Calculated properties

When CuPt-ordered In0.5Ga0.5P (space group R3m) (+3% biaxial strain parallel to (0001), zero out-of-plane strain) is calculated with DFT (LDA), the reciprocal of the direction-averaged inverse hole effective mass is 0.279 m0, the strain energy per atom is 21.49 meV/atom and the mean in-plane stress σ∥ (positive = tensile) is 4.984 GPa.